First-principles data

MgLa2SnO6 (R-3), +2.4% uniaxial strain along [0001] | HSE06 | lowest optical phonon at the zone centre (negative if imaginary) -57.18 cm⁻¹
tetragonal ScNbSn intermetallic (P4/nmm) | HSE06 | density of states within about 0.2 eV of the Fermi level 0.777 states/eV per atom
SrLaIr4Ge4 (Cmmm) | r2SCAN | formation energy -0.8 eV per atom
SrPdH4 (Immm), +3% shear strain between [001] and [100] | evGW0@PBEsol | theoretical band gap 2.9 eV
triclinic Br$_{5}$CaIIn$_{2}$Pb (P1) | HSE06 (remark: doubtful) | electron effective mass 0.83 electron masses
tetragonal Y$_{4}$RuZn$_{3}$ intermetallic (P4/mmm) | r2SCAN-L | theoretical band gap 0.0 eV
Al4NP2Bi (Pmm2) | PET-OMAD-S (machine-learned potential) | bulk modulus 82 GPa
triclinic C$_{5}$Ge$_{3}$ (P1) | r2SCAN | lowest optical phonon at the zone centre (negative if imaginary) 108.2 cm⁻¹